DFT results

At the DFT (r2SCAN) level, a Ga atom (bonded to 4 O; 3.93 Å from the defect) at an O vacancy holding one H (charge +1; as H on metal; the missing O was bonded to 1 In, 1 Ga and 2 Zn; nearest metals Ga at 1.9 Å, In at 2.3 Å, Zn at 2.6 Å, Zn at 3.1 Å and In at 3.6 Å) in amorphous-phase InGaZnO4 (remark: such values missed their lab check; a learned potential made the glass; includes a lasting rearrangement of the glass) shows a quadrupole coupling C_Q of ⁷¹Ga of 14.5 MHz and a field-gradient asymmetry η of 0.16.